1. Bi2SeS5 (space group Cmcm): r2SCAN+rVV10 volume 30 Å³ per atom
2. cubic Au2TiAl(211) slab (space group Fm-3m, no. 225): GGA-PBEsol work function 4.3 eV